DFT results

When a neutral Na vacancy in rock-salt NaF in Fm-3m (32-atom cell, F-rich) is calculated with SevenNet-0+D3(BJ) (machine-learned potential), the energy of formation is 0.04 eV.
When Ru at the Co position (site 2 of 2) in Co₃NiSi₈ in Cmmm (1 out of 6) is calculated with PBEsol, the cell parameter a is 7.579 Å, the lattice constant b is 10.75 Å, the c is 3.787 Å, the mean distance between the dopant and its 8 nearest neighbours is 2.395 Å and the volumetric strain based on volume per atom is 2.386 %.
When a two-dimensional structure of BiSb₃Te₆ is calculated with HSE06@PBE, the calculated largest spacing between adjacent energy levels near the Fermi level is 1.127 eV and the calculated E_LUMO − E_HOMO is 1.127 eV.
When Ni at the Si position in Ti₃Co₃GeSi₂ in P31m (1 out of 6) is calculated with RPBE (remark: doubtful: the average over energy may be far from the value at the Fermi level itself, and can even change the other way), the DOS within ~0.4 eV of EF is 0.749 states/eV per atom.